NbIrNiZn [I-4m2]; HSE03 (remark: doubtful: the average over energy may be far from the value at the Fermi level itself, and can even change the other way); N(E) within ~0.4 eV of EF: 0.353 states/eV per atom
Ti2Pt3Pd3 [P63/mmc]; HISS; N(E) within ~0.4 eV of EF: 0.175 states/eV per atom
ZrPt₂Si₂ (zirconium platinum silicide) [P4/nmm]; optB88-vdW; N(E) within ~0.4 eV of EF: 0.429 states/eV per atom
L12 TaRh₃, substitutional titanium impurity at the rhodium site, 1/24 substitution; HSE12; N(E) within ~0.4 eV of EF: 0.313 states/eV per atom
CuPt-type PdAg; HSE06 hybrid DFT; N(E) within ~0.4 eV of EF: 0.319 states/eV per atom
intermetallic Fe₅Pt₃ [Cmmm], neutral vacant iron site (site 3 of 3), simulation box of 32 atoms; r2SCAN meta-GGA; N(E) within ~0.4 eV of EF: 0.666 states/eV per atom; near-EF spin polarization: -60.40 %; total spin magnetic moment of the cell: 63.35 μB; largest single-site spin moment (m_max): 3.276 μB
Ta3TiV2C6 [P3m1], Si substituting for C (site 2 of 6), 1 in 24; r2SCAN+rVV10 (remark: doubtful: the cells may differ in a second way, such as a distortion that only some of them made, so their differences needn't come from the stated change); N(E) within ~0.4 eV of EF: 0.372 states/eV per atom
FeAlGe (iron aluminum germanide) [I4mm], substitutional tin impurity at the germanium site, 1/9 substitution; DFT (PBEsol); N(E) within ~0.4 eV of EF: 0.327 states/eV per atom; near-EF spin polarization: 18.14 %; total spin magnetic moment of the cell: 8.921 μB; largest single-site spin moment (m_max): 1.142 μB
Hf₂ZrW₃C₆ (hafnium zirconium tungsten carbide) [C2/m], neutral zirconium on the hafnium site, simulation box of 24 atoms; HSEsol; N(E) within ~0.4 eV of EF: 0.226 states/eV per atom
Pd₂InF₈ (palladium indium fluoride) [C2/m], substitutional oxygen impurity at the fluorine site (site 3 of 3), 1/24 substitution; DFT (PBEsol) (remark: doubtful: the average over energy may be far from the value at the Fermi level itself, and can even change the other way); N(E) within ~0.4 eV of EF: 0.333 states/eV per atom
AlB2-type VB2 [P6/mmm], Na substituting for V, 1 in 8; r2SCAN meta-GGA; N(E) within ~0.4 eV of EF: 0.327 states/eV per atom
Zr7In [Fm-3m], neutral Zr-on-In antisite, 32-atom cell; DFT (PBEsol); N(E) within ~0.4 eV of EF: 1.344 states/eV per atom